[r2SCAN meta-GGA] Cd3AuLi8 in Cm, No. 8: absorption of a small sphere in water (400 to 700 nm) = 33 μm²/μm³, absorption of a small sphere in water (700 to 1350 nm) = 2.0 μm²/μm³